| Compound | Space group | Case | Functional | Remark | Result |
|---|---|---|---|---|---|
| diffusion of the Ni vacancy along the coincidence interface of NiAl(110) with Ru(0001) | - | matched at 8:15 surface cells, rotated by 30°, Ru strained by -0.2% and -2.2% | RPBE | the same calculation in r2SCAN missed its lab check; an idealized interface | ΔE_seg (reference: same defect in bulk NiAl, negative = segregation favored) -0.35 eV |
| SiMe4 adsorbed on Ru(0001), with a full layer of H in fcc hollows | - | coverage 0.99 per nm², intact | rev-vdW-DF2 | not checked against measurements | adsorption energy E_ads (negative = exothermic) -0.34 eV |
| amorphous InGaZnO4 (cooled at 3 K/ps) | - | Zn atom (bonded to 4 O; 2.82 Å from the defect) at an O vacancy (charge +2; the missing O was bonded to 2 Ga and 1 Zn; nearest metals Ga at 1.9 Å, Ga at 2.0 Å, Zn at 2.7 Å, Zn at 2.8 Å and Zn at 3.2 Å) | LAK on r²SCAN geometries | such values missed their lab check; a learned potential made the glass | C_Q(⁶⁷Zn) 30.5 MHz |
| Si dangling bond back-bonded to three O atoms near the Si(001)/SiO₂ interface, model 3 | - | 3.6 Å into the amorphous SiO2 from interface 2, total charge 0, reaction: Si-H + HF → Si-F + H2 | HISS | one path at one site in one model; more than one step, with one saddle converged; not checked against measurements | forward barrier height 1.87 eV; energy of the transition state relative to the final state 2.77 eV |
| monolayer MoS₂ with an adsorbed Ti_4 cluster | - | unreacted with the surface | HSE06+D3(BJ)//r²SCAN+rVV10 | the same calculation in r2SCAN+rVV10 missed its lab check; rests on an intact structure that is metastable against reacting with the surface | energy of the heaped or upright form less the flat-lying form 0.48 eV |
| Co at the fcc Cu Σ17(410)[001] symmetric tilt grain boundary | - | one solute atom per 0.79 nm² | r2SCAN | not checked against measurements | surface segregation energy from a substitutional site in bulk Cu, solute at its most stable site on either fracture surface (negative if bound) 0.01 eV |
| HfO₂ in the monoclinic P21/c phase with cation-site fractions of 3.12% Al and 3.12% Gd and a compensating O-site vacancy fraction of 1.56% | - | stress-free, one quasi-random Hf30AlGdO63 cell | r2SCAN | - | average low-frequency dielectric constant at constant strain 17.8; lowest principal static κ at fixed strain 15.2; intermediate principal static dielectric constant (strain-clamped) 18.8; highest principal component of the static clamped-strain permittivity 19.4 |
| MoO₂Br₂ adsorbed on Mo(110) with an Si precoverage of 10.7 nm⁻² | - | 1.12 nm² cell | optB88-vdW//rev-vdW-DF2 | the same calculation in rev-vdW-DF2 missed its lab check on clean surfaces; an adsorbed state may be short-lived; it may split as it lands | change in E_ads with respect to the pristine surface (positive = less strongly bound) 3.06 eV |
| rutile TiO₂ with 1 Ti replaced by Nd and 1 O by F in a supercell of 8 formula units | - | lowest arrangement found, stress-free, space group P1, the ideal rutile cell's axes a ≤ b, single domain at 0 K and fixed strain | r²SCAN+rVV10 with PBEsol's Born charges and ε∞ | this method missed its lab check; the rutile cell is partly reconstructed; the cell is polar, so this may be a frozen ferroelectric's response; undoped rutile TiO2 comes out much too soft | mean static relative permittivity 39.0; static dielectric constant ε0 in the a direction 32.5; b-axis static dielectric constant 33.2; c-axis static κ 51.4 |
| the gas-phase reaction Hf(NH2)2(NMe2)2 → Hf(NH2)(NMe2)2 + NH2 | - | - | PBE0-D3(BJ) | not checked against measurements | bond dissociation enthalpy at 298 K 425.3 kJ/mol; entropy change of the reaction at 298 K and 1 bar 156 J/(mol K) |
| bare Ir(111) | - | C atom (bonded to H, 2 C and Mg; one of 4 alike) of intact adsorbed MgCp2, coverage 0.98 per nm² | r²SCAN on r²SCAN+rVV10 geometries | partly dissociated, with a bond stretched by over 18% | Bader charge on C in the ground state -0.17 e; peak-to-peak variation of the initial-state carbon 1s shift among like atoms 0.12 eV |
| adlayer of Cp on Sc/Si-terminated ScSi(010) (axes c < a < b) | - | 1.16 nm² cell | optB88-vdW//rev-vdW-DF2 | not checked against measurements | average formation energy per adsorbate at a coverage of 0.9 nm⁻², relative to gas-phase CH₄ and H₂ 3.87 eV; average formation energy per adsorbate at a coverage of 1.7 nm⁻², relative to gas-phase CH₄ and H₂ 3.86 eV; average formation energy per adsorbate at a coverage of 2.6 nm⁻², relative to gas-phase CH₄ and H₂ 3.95 eV; average formation energy per adsorbate at a coverage of 3.4 nm⁻², relative to gas-phase CH₄ and H₂ 4.03 eV; average formation energy per adsorbate at a coverage of 4.3 nm⁻², relative to gas-phase CH₄ and H₂ 4.55 eV; average formation energy per adsorbate at a coverage of 5.2 nm⁻², relative to gas-phase CH₄ and H₂ 4.86 eV |
| amorphous mixed oxide of indium, gallium and zinc in the atomic proportions 2:3:1 | - | O atom (neighbours Ga at 1.87 Å (which has 3 O), Ga at 1.90 Å (5 O), Ga at 1.96 Å (5 O); 3.82 Å from the defect) at an O vacancy holding one H (charge -1; as H on metal; the missing O was bonded to 1 In and 2 Ga; nearest metals Ga at 2.0 Å, In at 2.1 Å, Ga at 2.2 Å, Ga at 2.6 Å and Ga at 3.4 Å) | r2SCAN | such values missed their lab check; a learned potential made the glass; it may ionize in a larger cell; metals trap two of the electrons, and in HSE06 such forms are almost never as stable as charge +1 | ¹⁷O C_Q 3.14 MHz; EFG tensor asymmetry 0.71 |
| gaseous ReO | - | name: rhenium monoxide | PBE0-D3(BJ)//ωB97X-D3(BJ) | not checked against measurements; a ground state's spin is unsure; lacks the spin-orbit correction | adiabatic ionization energy 8.23 eV; vertical electron affinity EA_v 1.58 eV; electron affinity E(optimized neutral) − E(optimized anion) 1.67 eV |
| gas-phase reaction Al(NEtMe)3 + NH3 → Al(NH2)(NEtMe)2 + HNEtMe | - | - | transition-state theory on CCSD(T)//PBE0-D3(BJ) | not checked against measurements; the saddle lies below the separated products; the reactants first form a complex; the barrier from the reactants' complex may be much higher | log10 k_eff (s⁻¹) per molecule at 100 Pa co-reactant pressure and 200 °C 4.6; log10 k_eff (s⁻¹) per molecule at 100 Pa co-reactant pressure and 300 °C 4.1; log10 k_eff (s⁻¹) per molecule at 100 Pa co-reactant pressure and 400 °C 3.8 |
| free pair of neutral beryllium and rubidium atoms | - | lowest electronic state found, spin-unrestricted | scalar-relativistic r²SCAN | - | expectation value of the total spin-squared operator S² at r = 0.35 Å 3.76; expectation value of the total spin-squared operator S² at r = 0.4 Å 3.76; expectation value of the total spin-squared operator S² at r = 0.45 Å 3.76; expectation value of the total spin-squared operator S² at r = 0.5 Å 3.76; expectation value of the total spin-squared operator S² at r = 0.6 Å 3.76; expectation value of the total spin-squared operator S² at r = 0.7 Å 3.76 |
| wurtzite-type AlN(0001) capacitor with Al-terminated CoAl(001) electrodes at zero bias | - | 8 cation planes thick, CsCl-type CoAl strained to fit the film, abrupt single-domain model | HSE06 band edges on the r²SCAN+rVV10 line-up | this method missed its lab check | electron Schottky barrier height with polarization pointing away from the interface 1.84 eV; EC − EF at the interface that the polarisation points towards 3.01 eV; EF − EV at the interface that the polarisation points away from 3.86 eV; EF − EV at the interface that the polarisation points towards 2.69 eV |
| amorphous Si3N4 with 4.3 NH2 and 4.3 NH per nm² | - | imidazole adsorbed, 1.16 nm² cell | HSE06-D3(BJ)//r²SCAN+rVV10 | not checked against measurements; one patch of a glass that a learned potential made; the slab has a lower form | molecular ΔE_ads (negative for binding) -1.03 eV |
| SiO₂(101) (α-cristobalite, single SiOH: 4.9 nm⁻²) | - | Sc atom (bonded to 11 C, and to O of the surface) of intact adsorbed ScCp3, coverage 0.61 per nm² | r²SCAN+rVV10 | partly dissociated, with a bond stretched by over 18% | shortest Sc–C bond length 2.43 Å; maximum Sc–C bond length 2.53 Å; d(Sc–O_surf) 2.34 Å; z coordinate relative to the highest non-hydrogen atom of the slab without adsorbate 2.2 Å |
| zincblende BP | - | point defect F(P), charge +1, 1 unpaired electron, F relaxed off the site, no free-carrier scattering | HSE06 (partly with r²SCAN force constants) + T-matrix and Boltzmann transport | the same calculation in r2SCAN missed its lab check on dopants that give free carriers; leaves out scattering by the defect's spin or reorientation; from a small supercell, whose images affect the defect strongly | lattice thermal conductivity κL (300 K, 1e17 defects/cm³) 529 W/(m·K); phonon heat conductivity for 1 × 10¹⁸ defects per cubic centimetre at 300 K 490 W/(m·K); 300 K lattice thermal conductivity at a defect density of 1E19 cm-3 340 W/(m·K); lattice thermal conductivity κL (300 K, 1e20 defects/cm³) 135 W/(m·K) |
| gaseous SiCl(NH2)3⁻ | - | doublet, in loosely held pieces, anion of: triaminochlorosilane | ωB97X-D3(BJ) | the ion is at best metastable | Si–Cl distance 3.967 Å; shortest Si–N distance 1.712 Å |
| amorphous oxide of indium and zinc, metal atomic ratio 1:2 | - | - | r2SCAN | a learned potential made the glass | population of 3-fold Zn sites as a share of all Zn 2 %; population of 4-fold Zn sites as a share of all Zn 82 %; population of 5-fold Zn sites as a share of all Zn 16 %; population of 6-fold Zn sites as a share of all Zn 0 % |
| ZrN | Fm-3m, #225 | free-standing (100) slab, 0.92 nm thick,, 4 atomic layers, 300 K, current along [011] | r2SCAN | not checked against measurements | G_ball/W 12.5 G₀/nm; ballistic conductance per unit area 1.06 ×10¹⁵ S/m²; conductance per unit cross section relative to bulk in the ballistic limit 0.936; CRTA conductivity divided by the bulk value at identical τ 0.767 |
| hydroxylated monoclinic ZrO₂(-111) with 4.5 bridging OH nm⁻² | - | reaction EtOH → OEt* + H* (by O-H scission; EtOH = ethanol), 1.33 nm² cell | rev-vdW-DF2//r²SCAN+rVV10 | r2SCAN+rVV10 missed its lab check on barriers; a lower path may exist; includes a rearrangement of the surface | activation barrier relative to the adsorbed state 0.50 eV |